First-principles data

* Ir2NiRu3 (11-20) surface (#156), 4.0 Å film: r2SCAN electron work function 4.58 eV
* Mg3GaAlN4 (Cc): MN12-SX calculated max. energy gap near EF 3.513 eV, calculated HOMO-LUMO gap 3.513 eV
* FeSi-type AlPt, Mn-on-Pt substitution (Mn_Pt), 6.25% Mn: MS1 DOS near EF (about ±0.4 eV) 0.185 states/eV per atom, spin polarization near the Fermi level -35.86 %, net magnetic moment of the simulation cell (spin only) 3.962 μ_B, highest spin moment of any atom 3.599 μ_B
* In3La3Rh2 (10-10) surface (#189), 19.8 Å film: SCAN+rVV10 (remark: doubtful: it includes the strain energy of another functional's geometry) specific surface energy 1.14 J/m^2
* P4Rh6Sc (#174), Pt-on-Rh substitution (Pt_Rh) (11-fold site), 1 in 18: PET-OMAD-S (machine-learned potential) (remark: doubtful) substitution energy 0.72 eV
* HfMg2Rh4Zr (#123), Y-on-Hf substitution (Y_Hf), 1 in 4: PBEsol DOS near EF (about ±0.4 eV) 0.283 states/eV per atom
* scandium sesquisulfide (#70), Au-on-Sc substitution (Au_Sc) (site 1 of 2), 1 in 16: PET-OMat-S (machine-learned potential) substitution energy 6.02 eV
* Ge2S2Se8Sn3 (#164): r2SCAN+D3(BJ) DOS near EF (about ±0.4 eV) 0.195 states/eV per atom
* Ca2SrZn9 (#12), Mg-on-Zn substitution (Mg_Zn) (site 3 of 3), 1 in 27: r2SCAN+SOC (remark: doubtful: it includes the strain energy of another functional's geometry) substitution energy 0.32 eV
* Ba2CuFO2 (#166), Ni-on-Cu substitution (Ni_Cu), 1 in 7: r2SCAN lattice parameter a 4.235 angstrom, cell parameter along the c axis 24.88 angstrom, mean dopant–neighbour distance over the 2 closest atoms 1.757 angstrom, atomic volume change ΔΩ/Ω0 -0.197 %
* CdGeO6Te (#149): MACE-MPA-0 (machine-learned potential) c44 35.47 GPa, Poisson's ratio (Voigt–Reuss–Hill average) 0.309, speed of sound (longitudinal, polycrystalline) 5.519 km/s, polycrystalline transverse sound velocity 2.904 km/s, Debye temperature derived from elastic moduli 416.4 K
* AgNi3SbSn2 (010) surface (#8), 10.3 Å film: HSE06 DOS near EF (about ±0.2 eV) 0.397 states/eV per atom
* RbLiCdS2 (C2/m): HSE06 formation energy -1.16 eV per atom
* AlPdTiZn (110) surface (#216), 4.4 Å film: r2SCAN mean NN distance 2.559 angstrom, separation of the film's two opposite outermost atomic planes 2.988 angstrom, smallest interatomic separation 2.466 angstrom
* Bi3S4SbSc8 (#42): PET-OMAD-S (machine-learned potential) formation energy -1.31 eV per atom
* In4PdZn (101) surface (#123), 11.1 Å film: r2SCAN+SOC DOS near EF (about ±0.2 eV) 0.417 states/eV per atom
* Mo2Ta5W5 (#12), neutral Ta vacancy defect (Vac_Ta) (next to 2 Mo, 2 Ta and 4 W), 36-atom cell, from the pure elements: PET-OMAD-S (machine-learned potential) defect formation energy 3.71 eV
* BiPt2Se3 (#166), In-on-Bi substitution (In_Bi), 1 in 4: LDA (remark: doubtful: it includes the strain energy of another functional's geometry) substitution energy -0.47 eV
* PtRh (#129), neutral Pt vacancy defect (Vac_Pt), 32-atom cell, Rh-rich: r2SCAN defect formation energy 1.17 eV
* As2GaIn4Sb3 (#8): r2SCAN V/N 31.3 Å³ per atom
* W6Mo (Fmmm), (001) surface, 15.6 Å film: r2SCAN specific surface energy 3.55 J/m^2
* CoSiTi (#189), Ag-on-Ti substitution (Ag_Ti), 1 in 9: r2SCAN+SOC (remark: doubtful: it includes the strain energy of another functional's geometry) substitution energy 2.87 eV
* Ca2Pt2In3Ga (Cm), Ta substituting for Ca (next to 3 Ga, 7 In and 3 Pt), 1 in 8: rMS-RPBEl (remark: doubtful: it includes the strain energy of another functional's geometry) substitution energy 2.85 eV
* AuIr2Mg3Y3, (10-10) thin film, about 13 Å thick (on the ordered crystal's own axes): HSE06 DOS near EF (about ±0.2 eV) 0.511 states/eV per atom